Compound & System & Method & Remark & Defect formation energy E_f for q = 0 [eV] & Defect formation energy E_f for q = -1 [eV] \\
\hline
an N vacancy near the interface of Si3N4 on the polar faces of GaN & 2.2 Å into the amorphous Si3N4 from interface 2, the N face, (000-1), of GaN against Si3N4, at a site bonded to 3 Si, Fermi level at the VBM of GaN, against N2 molecules & DFT-r2SCAN & one site in one model; not checked against measurements & 2.32 & 5.67 \\